HSE06 on r2SCAN+rVV10 geometries predicts that monoclinic (P21/c) ZrO2 with Sc on 6.25% of the cation sites and Mo on 3.12% of the cation sites (stress-free, one quasi-random Zr29Sc2MoO64 cell) (remark: not checked against measurements) has a calculated Eg (counting any defect levels) of 3.11 eV.
r2SCAN+rVV10 gives the band of the rock of CH3 bonded to Si (the highest in wavenumber of 3 such; 3 modes per cell) at the reacting site before the step O-SiMe3* + Si2Cl6 → O-Si(SiCl3)Cl2* + SiMe3Cl (earlier: SiMe3(NMe2) binds at O-H and loses NMe2 as HNMe2; SiCl3 = trichlorosilyl) on α-cristobalite SiO2(101) with a single-silanol density of 4.9 nm⁻² (1.6 nm² surface cell) a fraction of the band's vibrational character from the assigned motion of 68 %.
rev-vdW-DF2 predicts that a layer of chemisorbed atomic fluorine on stepped Ir(211) (5.5 F/nm²) (remark: this method missed its lab check on pure metals) has an average F adsorption energy referenced to gaseous HF less half a H2 molecule, negative if exothermic of -0.23 eV.
r2SCAN+rVV10 on rescaled r2SCAN geometries predicts that the bound Br–vacancy pair, with the vacancy on the Al site, in TiAl in P4/mmm (remark: not checked against measurements; run without spin, though r2SCAN would give the crystal moments) has a base-10 logarithm of the number of vacancies per host atom needed to bind half of the bromine atoms at 100 °C of -66.4, a base-10 logarithm of the number of vacancies per host atom needed to bind half of the bromine atoms at 400 °C of -37.5 and a base-10 logarithm of the number of vacancies per host atom needed to bind half of the bromine atoms at 800 °C of -24.1.
r2SCAN+rVV10 predicts that an O atom (bonded to H and C, and to La of the surface; accepting 2 H bonds from O, donating an H bond to O) of intact adsorbed iPrOH on (0001)-oriented hexagonal La2O3 with a hydroxylated surface carrying 10.0 OH sites per nm² (θ = 0.83 nm⁻²) (remark: one of several forms of this termination; the surface is metastable, as it has a lower form) has an O-H bond distance of 1.06 angstrom, an O-C bond distance of 1.42 angstrom, a bond length between adsorbate O and surface La of 2.74 angstrom, a minimum H···A hydrogen-bond distance with this atom as acceptor A and O as donor of 2.07 angstrom, a H-to-acceptor separation in the H bond donated to oxygen of 1.42 angstrom and a height h above the top non-H atom of the adsorbate-free slab of 1.0 angstrom.
r2SCAN + defect scattering theory gives an added Al atom in Cu3Al in Pmmn (having taken the site of one Cu, which it pushed off, with the a axis shorter than b) (remark: not checked against measurements; may not be converged with the cell's size; a host atom left its site as it relaxed; may depend on the cell's size; another form has nearly the same energy) an isotropic average of the dilute-limit defect resistivity per at.% of 8.69 μΩ cm per at.%, an a-axis residual resistivity per atomic percent in the dilute limit of 6.45 μΩ cm per at.%, a b-axis residual resistivity per atomic percent in the dilute limit of 11.2 μΩ cm per at.% and a Δρ0,c per at.% in the dilute limit of 8.42 μΩ cm per at.%.
r2SCAN+rVV10//rev-vdW-DF2 gives CH3CH2CH3 adsorbed on Si/Ti-terminated Ti5Si3(0001) (remark: the same calculation in rev-vdW-DF2 missed its lab check; run without spin, with rev-vdW-DF2's change with spin added; the program warned about an electronic state) an adsorbate binding energy (negative = attractive) of -0.54 eV and a formation energy relative to CH4(g) and H2(g) of 0.96 eV.
ωB97M-V//ωB97X-D3(BJ) gives an intermediate in the gas-phase protonolysis reaction Mo(CH2CHCH2)4 + HI → Mo(CH2CHCH2)3I + CH3CHCH2 (total spin 0, its only reacting bonds being the reactant-side Mo-C and the product-side H-C) (remark: not checked against measurements) an enthalpy relative to the separated reactants at 298 K of 21.0 kJ mol⁻¹.
optB86b-vdW on r2SCAN geometries gives Ir on Zr's site in ZrC in Fm-3m (remark: not checked against measurements) a defect formation energy of dissolved Ir, chemical potentials fixed by bulk Ir and bulk Zr of 4.50 eV.
vdW-DF2 predicts that EtOH adsorbed on Cu(100), with half a layer of Cl in fourfold hollows (c(2×2)) (molecular adsorption, coverage 0.99 nm⁻²) (remark: not checked against measurements) has an electronic adsorption energy ΔE_ads, exothermic negative of -0.29 eV.
HSE06 on r2SCAN geometries predicts that an O atom (bonded to 2 In and 2 Zn; 3.91 Å from the defect) at an O vacancy holding one H (charge -1; as H on metal; the missing O was bonded to 1 In and 3 Zn; nearest metals Zn at 1.5 Å, Zn at 1.9 Å, In at 2.2 Å, Zn at 2.7 Å and Zn at 2.9 Å) in amorphous In-Zn oxide (In:Zn = 1:3) (remark: such values missed their lab check; a learned potential made the glass; it may ionize in a larger cell; metals trap two of the electrons, and in HSE06 such forms are almost never as stable as charge +1) has a nuclear quadrupole coupling constant C_Q of ¹⁷O of -2.31 MHz.
HSE06 (partly with r2SCAN force constants) + T-matrix and Boltzmann transport predicts that the Mn_Zn defect in wurtzite ZnO in P63mc (defect conc. 1E20/cm³, zero charge, 5 unpaired e⁻) (remark: the same calculation in r2SCAN missed its lab check; leaves out scattering by the defect's spin or reorientation; the longest shear waves are probably too slow) has an average phonon-defect relaxation rate 1/τ at 0.5 THz, mass mismatch only of 0.00028 ns⁻¹ and an average phonon-defect relaxation rate 1/τ at 1 THz, mass mismatch only of 0.0042 ns⁻¹.